| formula | space group | system | theory | volume per atom [Å3/atom] |
|---|---|---|---|---|
| C7H8S | P21 | at 2 GPa | r²SCAN+D3(BJ) | 9.0 |